Computed values

amorphous SiO2 on amorphous InGaZnO4 (model 2), Mg on Ga's site with added H (charge 0; 4.3 Å into the amorphous InGaZnO4 from the interface; nearest its centre are O at 1.1 Å, H at 1.5 Å and Mg at 1.5 Å) in a stack by PBEsol on HSE06 geometries (remark: atoms' shifts narrowly missed their lab check; one small model of the interface) => initial-state O 1s BE with the defect minus that without it, for one atom 3.0 Å from the defect center 0.00 eV, initial-state Zn 2p BE with the defect minus that without it, for one atom 3.0 Å from the defect center 0.25 eV, initial-state O 1s BE shift due to the defect for the atom with the lower of 2 distinct values 3.2 Å from its center -0.44 eV, defect-induced initial-state O 1s binding-energy shift for one atom 3.2 Å from the defect center (higher-valued of 2 site types at that distance) -0.13 eV, initial-state O 1s BE with the defect minus that without it, for one atom 3.5 Å from the defect center -0.33 eV, initial-state In 3d BE with the defect minus that without it, for one atom 3.5 Å from the defect center 0.28 eV
SiO2-covered Si(001), Si dangling bond (backed by three Si, a model of the Pb1 centre) with added OH (charge 0; 0.5 Å into the amorphous SiO2 from the interface; nearest its centre are O at 0.5 Å, H at 1.0 Å and Si at 1.3 Å) in a stack by PBEsol on HSE06 geometries (remark: atoms' shifts narrowly missed their lab check; one small model of the interface) => initial-state O 1s BE with the defect minus that without it, for one atom 3.9 Å from the defect center 0.00 eV, initial-state O 1s BE with the defect minus that without it, for one atom 4.0 Å from the defect center -0.01 eV, initial-state O 1s BE with the defect minus that without it, for one atom 4.2 Å from the defect center 0.01 eV, initial-state O 1s BE with the defect minus that without it, for one atom 4.3 Å from the defect center 0.13 eV, initial-state Si 2p BE with the defect minus that without it, for one atom 4.5 Å from the defect center 0.07 eV, initial-state Si 2p BE with the defect minus that without it, for one atom 4.8 Å from the defect center 0.00 eV
monoclinic HfO2(001) on amorphous SiO2, O vacancy with 2 La in place of 2 Hf beside it (charge 0; 0.9 Å into the monoclinic HfO2 from the interface; nearest its centre are La at 1.9 Å, La at 2.0 Å and O at 2.1 Å) in a stack by PBEsol on HSE06 geometries (remark: atoms' shifts narrowly missed their lab check; one small model of the interface; includes a wider rearrangement of the stack) => initial-state O 1s BE with the defect minus that without it, for one atom 4.0 Å from the defect center -0.65 eV, initial-state O 1s BE with the defect minus that without it, for one atom 4.1 Å from the defect center 0.24 eV, initial-state O 1s BE with the defect minus that without it, for one atom 4.2 Å from the defect center -0.05 eV, initial-state O 1s BE with the defect minus that without it, for one atom 4.3 Å from the defect center 0.00 eV, initial-state O 1s BE with the defect minus that without it, for one atom 4.7 Å from the defect center 0.10 eV, initial-state Si 2p BE with the defect minus that without it, for one atom 4.7 Å from the defect center -0.58 eV
SiO2 on the polar faces of 4H-SiC (model 2), C dangling bond (backed by three Si) (charge -1; 0.8 Å into the 4H-SiC from the interface at the C face (000-1) of 4H-SiC; nearest its centre are C at 0.0 Å, Si at 1.8 Å and Si at 1.8 Å) in a stack by PBEsol on HSE06 geometries (remark: atoms' shifts narrowly missed their lab check; one small model of the interface) => initial-state O 1s BE with the defect minus that without it, for one atom 3.5 Å from the defect center -0.59 eV
monoclinic HfO2(010) slab contacted on both sides by TiN(001), N on O's site (2.1 Å into the monoclinic HfO2(010) from the electrode's outer plane; nearest its centre are N at 0.0 Å, Ti at 1.9 Å and Hf at 1.9 Å) in a stack by PBEsol on r2SCAN geometries (remark: atoms' shifts narrowly missed their lab check; one small model of the interface; the stack has a lower, rebuilt form; includes a wider rearrangement of the stack; atoms move off their sites) => initial-state O 1s BE with the defect minus that without it, for one atom 2.9 Å from the defect center 0.38 eV, initial-state N 1s BE shift due to the defect for the atom with the lower of 2 distinct values 3.0 Å from its center -0.38 eV, defect-induced initial-state N 1s binding-energy shift for one atom 3.0 Å from the defect center (higher-valued of 2 site types at that distance) -0.26 eV, initial-state O 1s BE with the defect minus that without it, for one atom 3.1 Å from the defect center 0.84 eV, initial-state N 1s BE with the defect minus that without it, for one atom 3.1 Å from the defect center 0.04 eV, initial-state O 1s BE with the defect minus that without it, for one atom 3.2 Å from the defect center -0.11 eV
a-HfO2/1L-MoS2 heterostructure, O dangling bond (backed by two Hf) (charge -1; 1.2 Å into the amorphous HfO2 from the interface; nearest its centre are O at 0.0 Å, Hf at 1.9 Å and Hf at 2.0 Å) in a stack by PBEsol on HSE06+D3(BJ) geometries (remark: atoms' shifts narrowly missed their lab check; one small model of the interface) => initial-state O 1s BE with the defect minus that without it, for one atom 0.0 Å from the defect center -1.48 eV, initial-state Hf 4f BE with the defect minus that without it, for one atom 1.9 Å from the defect center -0.35 eV, initial-state Hf 4f BE with the defect minus that without it, for one atom 2.0 Å from the defect center -0.49 eV, initial-state O 1s BE with the defect minus that without it, for one atom 2.6 Å from the defect center -0.41 eV, initial-state O 1s BE with the defect minus that without it, for one atom 2.9 Å from the defect center -0.18 eV, defect-induced initial-state O 1s binding-energy shift averaged over 2 atoms 3.1 Å from the defect center -0.20 eV
amorphous Al2O3 on amorphous InGaZnO4, O vacancy with added F (charge +1; 2.3 Å into the amorphous Al2O3 from the interface; nearest its centre are F at 0.0 Å, Al at 1.7 Å and In at 2.3 Å) in a stack by PBEsol on HSE06 geometries (remark: atoms' shifts narrowly missed their lab check; one small model of the interface) => defect-induced initial-state O 1s binding-energy shift averaged over 2 atoms 3.5 Å from the defect center 0.29 eV, initial-state O 1s BE with the defect minus that without it, for one atom 3.6 Å from the defect center 0.43 eV
amorphous Al2O3 on an amorphous In3GaZn2O8 substrate, O vacancy (charge +2; 2.8 Å into the amorphous In3GaZn2O8 from the interface; nearest its centre are Zn at 2.2 Å, O at 2.3 Å and Ga at 2.5 Å) in a stack by PBEsol on HSE06 geometries (remark: atoms' shifts narrowly missed their lab check; one small model of the interface; includes a wider rearrangement of the stack; atoms move off their sites) => initial-state O 1s BE with the defect minus that without it, for one atom 3.0 Å from the defect center 0.32 eV, initial-state O 1s BE with the defect minus that without it, for one atom 3.1 Å from the defect center -0.27 eV, initial-state In 3d BE with the defect minus that without it, for one atom 3.2 Å from the defect center 0.35 eV, initial-state ΔBE(O 1s) due to the defect (avg. of 2 atoms, lower ΔBE of 2 site types 3.2 Å from defect center) 0.18 eV, defect-induced initial-state O 1s binding-energy shift for one atom 3.2 Å from the defect center (higher-valued of 2 site types at that distance) 0.41 eV, initial-state In 3d BE with the defect minus that without it, for one atom 3.4 Å from the defect center 0.16 eV